Simulation summary

Compound	Case	Theory	Remark	Result
(0001)-oriented β-Si$_3$N$_4$ with 6.0 NH$_2$ and 6.0 NH surface species per nm²	band of the Si-N stretch of NH2 bonded to Si (mixed with the motion of the slab's own bonds; 6 modes per cell) at the reacting site before the step N-MoF5* + NH3 → N-MoF4(NH2)* + HF (earlier: MoF6 binds at N-H and loses F as HF; one surface proton had also moved), lateral cell size 1.5 nm²	rev-vdW-DF2	not checked against measurements; less sure, as it couples to atoms that were held	infrared intensity I$_⊥$ (per cell, field perpendicular to the surface plane) 69 km/mol
a-SiO$_2$ surface at a coverage of 4.1 OH/nm²	band of the umbrella of CH3 bonded to C (one mode per cell) at the reacting site before the step O-H* + O-Si(nPr)Cl2* → (O)2Si(nPr)Cl* + HCl (earlier: Si(nPr)Cl3 binds at O-H and loses Cl as HCl), lateral cell size 1.5 nm²	GGA-PBEsol	not checked against measurements; one small patch, and a learned potential made the glass; rough, from few k-points	absolute IR intensity A per cell (E ∥ surface, both directions summed) 11 km/mol
a-InGaZnO$_4$ surface at a coverage of 6.9 OH/nm²	band of the Zn-O stretch of O bonded to two Ga and two Zn (mixed with the Zn-C stretch of CH2 bonded to C and Zn; one mode per cell) at the reacting site after the step O-H* + ZnEt2 → O-ZnEt* + C2H6, lateral cell size 1.2 nm²	rev-vdW-DF2	not checked against measurements; one small patch, and a learned potential made the glass; the product may have lower forms	infrared intensity I$_⊥$ (per cell, field perpendicular to the surface plane) 4.3 km/mol
hydroxylated m-ZrO$_2$(001) with 7.5 bridging OH/nm²	band of the O-H stretch of OH bonded to two Zr (one mode per cell) at the reacting site after the step O-H* + MoO2Cl2 → O-MoO2Cl* + HCl, lateral cell size 1.1 nm²	rev-vdW-DF2	not checked against measurements; the product may have lower forms	infrared intensity I$_⊥$ (per cell, field perpendicular to the surface plane) 28 km/mol
NH$_2$/H-terminated AlN(10-10) (one NH$_2$ on each surface Al, one H on each surface N)	band of the symmetric N-C stretch of CH3 bonded to N (3 modes per cell) at the reacting site after the step N-H* + Hf(NMe2)4 → N-Hf(NMe2)3* + HNMe2, lateral cell size 0.9 nm²	rev-vdW-DF2	not checked against measurements; the product may have lower forms	infrared intensity I$_⊥$ (per cell, field perpendicular to the surface plane) 71 km/mol
clean Ru(0001)	band of the C-H stretch of CH3 bonded to N (the 4th highest in wavenumber of 7 such; 5 modes per cell) at the reacting site after the step Ta(NMe2)5 → Ta(NMe2)4* + NMe2*, lateral cell size 1.0 nm²	GGA-PBEsol	not checked against measurements; another conformer than in r2SCAN+rVV10; the product may have lower forms	infrared intensity I$_⊥$ (per cell, field perpendicular to the surface plane) 54 km/mol
hydroxyl-terminated monoclinic HfO$_2$(-111) with 2.3 terminal and 2.3 bridged OH per nm²	band of the skeletal bend at CH bonded to two C and Ru (mixed with the antisymmetric Ru-C stretch of CH bonded to two C and Ru; 2 modes per cell) at the reacting site after the step O-H* + RuCp2 → O-Ru(C5H5)* + CpH, lateral cell size 1.3 nm²	GGA-PBEsol	not checked against measurements; the product may have lower forms	infrared intensity I$_⊥$ (per cell, field perpendicular to the surface plane) 18 km/mol
hydroxylated α-Al2O3(1-102), with 4.1 terminal OH and 4.1 bridging OH per nm²	band of the symmetric C-H stretch of CH3 bonded to Si (3 modes per cell) at the reacting site after the step O-H* + SiMe3(NMe2) → O-SiMe3* + HNMe2, 1.2 nm² cell	GGA-PBEsol	not checked against measurements; the product may have lower forms; rough, from few k-points	absolute IR intensity A per cell (E ∥ surface, both directions summed) 33 km/mol
unpassivated Ge(100) reconstructed into asymmetric dimers with p(2×2) periodicity	band of the rock of CH3 bonded to Si (mixed with the antisymmetric Si-C stretch of CH3 bonded to Si; the 3rd highest in wavenumber of 3 such; 2 modes per cell) at the reacting site after the step SiMe3(NMe2) → SiMe3* + NMe2*, lateral cell size 1.3 nm²	GGA-PBEsol	not checked against measurements; the product may have lower forms	infrared intensity I$_⊥$ (per cell, field perpendicular to the surface plane) 0.1 km/mol
clean Mo(110)	band of the antisymmetric C-H stretch of CH3 bonded to C (4 modes per cell) at the reacting site after the step Ru(dmbd)(CO)3 → Ru(dmbd)(CO)2* + CO* (dmbd = 2,3-dimethylbutadiene), lateral cell size 1.1 nm²	rev-vdW-DF2	not checked against measurements; the product may have lower forms	infrared intensity I$_⊥$ (per cell, field perpendicular to the surface plane) 8.7 km/mol
(2×1)-reconstructed Si(100) surface with each dimer atom capped by a single H	band of the bend of CH bonded to two C and Ru (mixed with the C-C stretch of CH bonded to two C and Ru; the 2nd highest in wavenumber of 5 such; 2 modes per cell) at the reacting site after the step Si-H* + Ru(EtCp)(dmpd) → Si-Ru(EtCp)* + Hdmpd (dmpd = 2,4-dimethylpentadienyl), lateral cell size 1.2 nm²	GGA-PBEsol	not checked against measurements; the product may have lower forms	infrared intensity I$_⊥$ (per cell, field perpendicular to the surface plane) 0.1 km/mol